With DFT (r2SCAN), we obtain for tin diffusion via vacancies in Mo3Al (Pm-3n) (Mo-site substitutional–vacancy pair, vacancy also on the Mo site) a QB(Sn, TS) from Bader charge analysis of -0.53 e, a magnetic moment of Sn at the transition state of 0 μ_B, a relaxation volume at the saddle point of 5.9 Å^3, a d_min(Sn-Mo) at the TS of 2.66 angstrom and a d_min(Sn-Al) at the TS of 2.75 angstrom.
Calculations on a surface Sn atom (bonded to 5 O, and to O of the adsorbate; 2.0 Å below the adsorbate-free surface's top heavy atom) beside the adsorbed product of the step OH* + MeSO3H → O3SMe* + H2O on hydroxylated rutile SnO2(110) slab, 4.7 terminal OH and 4.7 μ-OH per nm² (adsorbate coverage of 0.78 per nm²) with r2SCAN on r2SCAN+rVV10 geometries (remark: the product may have lower forms) yield a Bader effective charge of tin in the ground state of 2.60 e and a Bader charge of Sn with the core hole (hole charge included) of 2.92 e.